| crystal | space group | system | functional | remark | result | expt. |
|---|---|---|---|---|---|---|
| InGa3Al4Sb7As | P1 | - | PET-OMAD-S (machine-learned potential) | - | isotropic aggregate V_P 4.165 km/s; polycrystalline shear wave velocity 2.345 km/s; elastic-constant Debye temperature T_D 253.6 K | - |
| Ti2PdAl8 | P4/mmm | neutral Al vacancy (site 1 of 3), 44-atom cell | DFT (r2SCAN) | - | average outward movement of the atoms coordinating the defect site -0.018 angstrom; maximum host-atom displacement 0.072 angstrom | - |
| Ag4Al7 | P1 | Li(Ag) center (site 2 of 4), site fraction 1/12 | MACE-MPA-0 (machine-learned potential) | doubtful | substitutional energy -0.5 eV | - |
| SiTe | Cmc21 | - | SevenNet-l3i5+D3(BJ) (machine-learned potential) | doubtful | average volume per atom 28 A^3/atom | - |
| Au3CuIn | P21/c | - | hybrid DFT (HSE06) | - | near-Fermi-level density of states (DOS, window half-width ≈ 0.4 eV) 0.229 states/eV per atom | - |
| B2 CoAl | Pm-3m | - | DFT (PBEsol) | - | near-Fermi-level density of states (DOS, window half-width ≈ 0.4 eV) 0.496 states/eV per atom | - |
| Y4N2STe2 | C2/m | (110) surface plane, 11.1 Å thin film | hybrid DFT (HSE06) | - | computed min. direct gap 2.417 eV | - |
| Ca5Ir3O12 | P-62m | Er(Ca) center (6-fold site), site fraction 1/10 | PET-OMat-S (machine-learned potential) | - | substitutional energy -2.3 eV | - |
| hexagonal GaTe | P63/mmc | Be substituting for Ga, 25% Be | r²SCAN+D3(BJ) | - | unit cell dimension a 4.029 angstrom; c-axis lattice parameter 16.25 angstrom; average distance from the impurity site to the 4 nearest atoms 2.397 angstrom; ΔV/V (per-atom volumes) -6.330 % | - |
| Ni3Fe | P63/mmc | (0001) surface plane, 4.0 Å thin film | hybrid DFT (HSE06) | - | largest local spin magnetic moment μ_spin 3.504 Bohr magnetons | - |
| Sr4SnP | P4/mmm | (101) surface plane, 8.7 Å thin film | r²SCAN+D3(BJ)-ATM+SOC | - | near-Fermi-level density of states (DOS, window half-width ≈ 0.2 eV) 0.477 states/eV per atom | - |
| LaZn3N3 | P63/mmc | Al(Zn) center (4-fold site), site fraction 1/18 | DD-r²SCANH | - | computed max. energy gap near E_F 0.844 eV; largest local spin magnetic moment μ_spin 0.102 Bohr magnetons | - |
| Hf4SnSe10 | C2/m | neutral Se vacancy (site 3 of 5), 30-atom cell, from the pure elements | PET-OMat-S+D3(BJ) (machine-learned potential) | - | energy of formation 2.9 eV | - |
| SbSeCl | P3m1 | free-standing 2D crystal, 4 layers thick | HSE06+D3(BJ) | - | computed E_gap 0.0 eV | - |
| Sr2Ir | Fm-3m | (110) surface plane, 12.6 Å thin film | rev-vdW-DF2 | - | WF 3.0 eV | - |
| Cu3AsTe4 | Pmn21 | (110) surface plane, 10.9 Å thin film | hybrid DFT (HSE06) | - | near-Fermi-level density of states (DOS, window half-width ≈ 0.2 eV) 0.423 states/eV per atom | - |
| MgNi2Pd2Ag4 | Immm | - | SevenNet-l3i5 (machine-learned potential) | - | average volume per atom 16 A^3/atom | - |
| Hg2Mg3STe3Se | Pm | - | DFT (r2SCAN) | - | average volume per atom 31 A^3/atom | - |
| YSiO | R-3m | (11-20) surface plane, 3.8 Å thin film | DFT (PBEsol) | - | E_vac − E_CBM 3.3 eV | - |
| YTlSeTe | P-6m2 | - | WC | - | hole effective mass m_h* harmonically averaged over directions 0.240 m_e | - |
| In5Al2As4Sb3 | Cm | neutral Al vacancy (next to 3 As and 1 Sb), 28-atom cell, from the pure elements | DFT (r2SCAN) | - | energy of formation 3.3 eV | - |
| Ga5AlN4P2 | R3 | Fe(Ga) center (next to 4 N), site fraction 1/10 | DFT (PBEsol) | - | substitutional energy 2.0 eV | - |
| PdGeS2Se | C2/m | - | r²SCAN+rVV10 | - | unit cell dimension a 14.32 angstrom; lattice constant b 3.503 angstrom; c-axis lattice parameter 9.363 angstrom; mass per unit volume 4.777 g/cm^3; ⟨d_NN⟩ 2.284 angstrom; lattice angle β of the conventional cell 107.5 degrees | - |
| Ga3Al4As7 | Imm2 | Se substituting for As (site 2 of 4), 1 in 14 | N12 | - | computed max. energy gap near E_F 1.090 eV; computed E_LUMO − E_HOMO 0.000 eV | - |
| CuAgSi4P6 | Cm | - | DFT (r2SCAN) | - | ΔE_f -0.2 eV/atom | - |
| FrK2NbO4 | I-42m | - | DFT (PBEsol) | - | lowest q = 0 optical phonon frequency ν_opt (minus sign if imaginary) 51.03 cm^-1; mean clamped-ion dielectric constant 2.958; direction-averaged n(0) 1.720; signed birefringence (n_ε − n_ω) -0.009 | - |
| AlB2P3 | P63mc | Ga(B) center (site 2 of 2), site fraction 1/16 | DFT (PBEsol) | - | substitutional energy 0.4 eV | - |
| PbCdOCl2 | P21/c | (001) surface, 8.9 Å film | hybrid DFT (HSE06) | - | ⟨d_NN⟩ 2.292 angstrom; z_max − z_min of the slab's atomic positions 10.25 angstrom; minimum nearest-neighbour distance 2.027 angstrom | - |
| Mn6Co6WGe5 | Cm | close dopant pair | HISS | - | near-Fermi-level density of states (DOS, window half-width ≈ 0.4 eV) 0.248 states/eV per atom; spin polarization ratio near the Fermi energy -10.34 %; M_tot per cell 54.49 Bohr magnetons; largest local spin magnetic moment μ_spin 3.913 Bohr magnetons | - |
| Zr4Ti2NbBi | Amm2 | - | DFT (PBEsol) | - | isotropic aggregate V_P 4.275 km/s; polycrystalline shear wave velocity 1.808 km/s; elastic-constant Debye temperature T_D 222.5 K | - |
| hexagonal diamond Si | P63/mmc | V substituting for Si, 1 in 36 | hybrid DFT (HSE06) | doubtful: the moment doesn't fit the electron count, so bands are partly filled on this k-mesh | computed max. energy gap near E_F 0.831 eV; computed E_LUMO − E_HOMO 0.000 eV; M_tot per cell 2.515 Bohr magnetons; largest local spin magnetic moment μ_spin 2.232 Bohr magnetons | undoped Si (4H, P63/mmc): optical gap = 1.2 eV (single crystal) |
| NaSrLaBr6 | P3 | neutral H(i) center, 27 atoms per supercell | DFT (PBEsol) | - | M_tot per cell 1 Bohr magnetons | - |